We ran HSE06 on a regular O atom (as a self-trapping site) near the interface of amorphous HfO2 on amorphous SiO2 (2-coordinated site (all Hf) in amorphous HfO2, 1.1 Å away from interface 1) (remark: one site in one model; a metastable level; the glass itself may hold the carrier; this method missed its lab check) and found that its vertical level above valence band of amorphous HfO2 (charge +1 to 0) is 1.85 eV, its relaxation energy after the vertical transition (charge +1 to 0) is 1.73 eV and its mass-weighted displacement ΔQ between the charge states (+1/0) is 4.8 amu^½ Å.